Computed values

Formula; Symmetry; System; Theory; Remark; Result
NiAs-type BaO; -; -2.4% uniaxial strain along [1-100], other dimensions held; DFT (PBEsol); -; "average nearest-neighbor distance ⟨d_NN⟩ 2.671 Å; minimum first-shell coordination distance d_min of Ba 2.671 Å; maximum first-shell Ba–neighbour separation r_max 2.700 Å"
NbZr3N4; No. 65; +6.75% shear strain between [001] and [100]; DFT (PBE); -; "average nearest-neighbor distance ⟨d_NN⟩ 2.196 Å; minimum first-shell coordination distance d_min of Zr 2.199 Å; maximum first-shell Zr–neighbour separation r_max 2.358 Å"
K3Mo2Cl9; No. 194; +3.6% biaxial strain in the (0001) plane, other dimensions held; DFT (PBE); -; "average nearest-neighbor distance ⟨d_NN⟩ 2.642 Å; minimum first-shell coordination distance d_min of K 3.306 Å; maximum first-shell K–neighbour separation r_max 4.078 Å"
MgCu2SnS4; No. 82; +1.5% uniaxial strain along [001], other dimensions held; DFT (PBEsol); -; "average nearest-neighbor distance ⟨d_NN⟩ 2.337 Å; minimum first-shell coordination distance d_min of Sn 2.450 Å; maximum first-shell Sn–neighbour separation r_max 2.450 Å"
ordered Ge0.5Si0.5O2; No. 4; +2.25% shear strain between [001] and [010]; DFT (PBE); -; "average nearest-neighbor distance ⟨d_NN⟩ 1.672 Å; minimum first-shell coordination distance d_min of Ge 1.754 Å; maximum first-shell Ge–neighbour separation r_max 1.771 Å"
NiF2; No. 136; on the lattice of MnF2; DFT (PBE); -; "average nearest-neighbor distance ⟨d_NN⟩ 2.131 Å; avg. NN distance at the Ni site (6 neighbors) 2.145 Å"
SnGe3Si2N8; No. 6; +1.5% shear strain between [001] and [010]; DFT (PBE); -; "average nearest-neighbor distance ⟨d_NN⟩ 1.802 Å; minimum first-shell coordination distance d_min of N 1.702 Å; maximum first-shell N–neighbour separation r_max 2.033 Å"
KBiTi2O6; No. 12; on the lattice of KBiZr2O6; DFT (PBE); -; "average nearest-neighbor distance ⟨d_NN⟩ 2.029 Å; avg. NN distance at the Ti site (5 neighbors) 1.975 Å"
Al2NP; No. 156; on the lattice of Ga2NP; DFT (PBE); -; "average nearest-neighbor distance ⟨d_NN⟩ 2.069 Å; average distance from the Al site to its first coordination shell 2.141 Å"
ZrSiCSn; Pmn21; on the lattice of GeSiCSn; DFT (PBEsol); -; "average nearest-neighbor distance ⟨d_NN⟩ 2.188 Å; average distance from the Zr site to its first coordination shell 2.825 Å"
Li4CaCdSn2; No. 166; on the lattice of Li4CaCdGe2; DFT (PBE); -; "average nearest-neighbor distance ⟨d_NN⟩ 2.761 Å; avg. NN distance at the Sn site (14 neighbors) 3.057 Å"
YAlGa2N4; No. 8; on the lattice of YScGa2N4; DFT (PBE); -; "average nearest-neighbor distance ⟨d_NN⟩ 2.102 Å; avg. NN distance at the Al site (6 neighbors) 2.189 Å"
CdAs2O6; No. 162; on the lattice of MnAs2O6; DFT (PBE); -; "average nearest-neighbor distance ⟨d_NN⟩ 1.896 Å; avg. NN distance at the Cd site (6 neighbors) 2.275 Å"
MgScS2I; No. 119; +1.5% biaxial strain in the (001) plane, other dimensions held; r2SCAN meta-GGA; -; "average nearest-neighbor distance ⟨d_NN⟩ 2.584 Å; minimum first-shell coordination distance d_min of S 2.455 Å; maximum first-shell S–neighbour separation r_max 2.492 Å"
Sb2Te3; -; atomically thin sheet, +2% biaxial strain in its plane; DFT (PBE); -; "average nearest-neighbor distance ⟨d_NN⟩ 3.073 Å; vertical height h between the lowest and highest atoms 7.270 Å; minimum first-shell coordination distance d_min of Sb 3.038 Å; maximum first-shell Sb–neighbour separation r_max 3.210 Å"
GeSi2O6; No. 21; +3.6% biaxial strain in the (100) plane, other dimensions held; DFT (PBEsol); -; "average nearest-neighbor distance ⟨d_NN⟩ 1.655 Å; minimum first-shell coordination distance d_min of Ge 1.760 Å; maximum first-shell Ge–neighbour separation r_max 1.760 Å"
IrNiCu4Ga4; No. 99; -2.25% uniaxial strain along [001], other dimensions held; DFT (PBEsol); -; "average nearest-neighbor distance ⟨d_NN⟩ 2.516 Å; minimum first-shell coordination distance d_min of Ga 2.479 Å; maximum first-shell Ga–neighbour separation r_max 3.038 Å"
As2Se3; -; sheet, +1.6% uniaxial strain along a shortest lattice vector, other dimensions held; DFT (PBEsol); -; "average nearest-neighbor distance ⟨d_NN⟩ 2.396 Å; vertical height h between the lowest and highest atoms 2.916 Å; minimum first-shell coordination distance d_min of As 2.380 Å; maximum first-shell As–neighbour separation r_max 2.457 Å"
CaSbO3; No. 221; on the lattice of SrSbO3; DFT (PBE); -; "average nearest-neighbor distance ⟨d_NN⟩ 2.288 Å; avg. NN distance at the Ca site (12 neighbors) 2.988 Å"
CdZnGeO4; No. 74; on the lattice of CdZnSiO4; DFT (PBEsol); -; "average nearest-neighbor distance ⟨d_NN⟩ 1.938 Å; avg. NN distance at the Ge site (6 neighbors) 1.929 Å"
SrZrO3; No. 99; on the lattice of SrTiO3; DFT (PBEsol); -; "average nearest-neighbor distance ⟨d_NN⟩ 2.060 Å; avg. NN distance at the Zr site (6 neighbors) 1.958 Å"
Ba2ScNbO6; No. 123; -3% biaxial strain in the (001) plane, other dimensions held; DFT (PBEsol); -; "average nearest-neighbor distance ⟨d_NN⟩ 2.126 Å; minimum first-shell coordination distance d_min of Ba 2.750 Å; maximum first-shell Ba–neighbour separation r_max 2.983 Å"
rhombohedral AgBiSe2; -; +3.6% uniaxial strain along [11-20], other dimensions held; DFT (PBEsol); -; "average nearest-neighbor distance ⟨d_NN⟩ 2.834 Å; minimum first-shell coordination distance d_min of Se 2.791 Å; maximum first-shell Se–neighbour separation r_max 2.985 Å"
Hf2Al3C4; No. 194; +5.4% shear strain between [0001] and [1-100]; r2SCAN meta-GGA; -; "average nearest-neighbor distance ⟨d_NN⟩ 2.082 Å; minimum first-shell coordination distance d_min of Al 1.918 Å; maximum first-shell Al–neighbour separation r_max 2.069 Å"
Pb2ZrSnO6; No. 107; +1% biaxial strain in the (001) plane, other dimensions held; DFT (PBE); -; "average nearest-neighbor distance ⟨d_NN⟩ 2.173 Å; minimum first-shell coordination distance d_min of Pb 2.607 Å; maximum first-shell Pb–neighbour separation r_max 2.607 Å"
Sc4Fe2InAl; Pmmm; +2.4% biaxial strain in the (010) plane, other dimensions held; DFT (PBE); -; "average nearest-neighbor distance ⟨d_NN⟩ 2.829 Å; minimum first-shell coordination distance d_min of Fe 2.731 Å; maximum first-shell Fe–neighbour separation r_max 2.759 Å"
ordered Sn0.625Si0.375; No. 1; -2.4% biaxial strain in the (001) plane, other dimensions held; DFT (PBEsol); -; "average nearest-neighbor distance ⟨d_NN⟩ 2.527 Å; minimum first-shell coordination distance d_min of Sn 2.571 Å; maximum first-shell Sn–neighbour separation r_max 3.068 Å"
Au6GaSi2; No. 189; -; DFT (PBEsol); doubtful; "average nearest-neighbor distance ⟨d_NN⟩ 2.640 Å; unit-cell parameter a 7.514 Å; c 3.037 Å; avg. NN distance at the Ga site (6 neighbors) 2.744 Å"
ordered W0.5Mo0.5O3; -; atomically thin sheet, +2.4% biaxial strain in its plane; DFT (PBE); -; "average nearest-neighbor distance ⟨d_NN⟩ 1.819 Å; vertical height h between the lowest and highest atoms 6.313 Å; maximum first-shell W–neighbour separation r_max 1.974 Å"
CoTe; -; atomically thin sheet; DFT (PBEsol); -; "average nearest-neighbor distance ⟨d_NN⟩ 2.452 Å; vertical height h between the lowest and highest atoms 3.252 Å; unit-cell parameter a 3.671 Å; avg. NN distance at the Co site (8 neighbors) 2.524 Å"
ordered Ta0.8Nb0.2C; No. 139; +3.6% shear strain between [001] and [110]; DFT (PBE); -; "average nearest-neighbor distance ⟨d_NN⟩ 2.233 Å; minimum first-shell coordination distance d_min of Nb 2.240 Å; maximum first-shell Nb–neighbour separation r_max 2.248 Å"
Ru5Cu2Al7; No. 123; +2.4% biaxial strain in the (001) plane, other dimensions held; r2SCAN meta-GGA; -; "average nearest-neighbor distance ⟨d_NN⟩ 2.593 Å; minimum first-shell coordination distance d_min of Ru 2.539 Å; maximum first-shell Ru–neighbour separation r_max 3.094 Å"